{"formula": "Mn7CdO12", "sg": "Im-3", "case": "neutral manganese vacancy (4-fold site), 40-atom supercell, elemental reference states", "xc": "r²SCAN", "defect formation enthalpy ΔHf [eV]": 4.91}
{"formula": "Nb5Mo4Co", "sg": "P4/mmm", "case": "(110)-oriented surface, film thickness 4.5 Å", "xc": "PBEsol+DMFT", "highest long-lived on-site d-electron moment in the paramagnetic (PM) phase [Bohr magnetons]": 0.290, "largest instantaneous d-electron local moment [Bohr magnetons]": 1.806, "quasiparticle mass enhancement 1/Z": 1.198}
{"formula": "KNa2Ag3P2", "sg": "R-3m", "case": "neutral potassium vacancy, 32-atom supercell", "xc": "r²SCAN", "calculated widest band gap in the vicinity of the Fermi level [eV]": 0.951, "calculated energy separation between the highest filled and lowest empty states [eV]": 0.000}
{"formula": "lithium platinate", "sg": "C2/m", "xc": "GGA-PBEsol", "average electron effective mass [m₀]": 1.22}
{"formula": "LaIn6", "sg": "P4/nbm", "xc": "MACE-MPA-0 (machine-learned potential)", "V/N [Å³ per atom]": 27.9}
{"formula": "MnFe2Rh9", "sg": "P4/mmm", "case": "neutral iron vacancy, 48-atom supercell", "xc": "r²SCAN", "remark": "not the ground state", "density of states within about 0.4 eV of the Fermi energy [states/eV per atom]": 1.149, "degree of spin polarisation around EF [%]": 11.10, "largest on-site spin moment [Bohr magnetons]": 3.884}
{"formula": "LiYbCu2P2", "sg": "P-3m1", "case": "(10-10)-oriented surface, film thickness 13.6 Å", "xc": "GGA-PBEsol", "WF [eV]": 4.96}
{"formula": "RuIr4Co3", "sg": "P4/mmm", "case": "(110)-oriented surface, film thickness 7.5 Å", "xc": "r²SCAN", "remark": "doubtful", "surface energy σ [J/m^2]": 2.78}
{"formula": "LaPdGaAl", "sg": "R3m", "case": "Cd substituting for Ga, 1 in 8", "xc": "HSE", "remark": "doubtful: it includes the strain energy of another functional's geometry", "substitutional energy [eV]": 1.04}
{"formula": "ScTiCo4Ga6", "sg": "Amm2", "xc": "MACE-MPA-0 (machine-learned potential)", "compression modulus [GPa]": 105}
{"formula": "Cd3HgTe4", "sg": "Pmm2", "case": "substitutional aluminum on the cadmium site (site 2 of 2), 1 out of 12", "xc": "HSE", "calculated widest band gap in the vicinity of the Fermi level [eV]": 0.995, "calculated energy separation between the highest filled and lowest empty states [eV]": 0.000, "experiment": "Cd0.75Hg0.25Te (alloy, F-43m): optical gap 1.03 eV (film, electrodeposited, annealed at 300 C, optical absorption)"}
{"formula": "W5MoIr5Cu", "sg": "Pm", "case": "neutral tungsten vacancy (site 1 of 5), 24-atom supercell, elemental reference states", "xc": "r²SCAN+SOC", "defect formation enthalpy ΔHf [eV]": 3.09}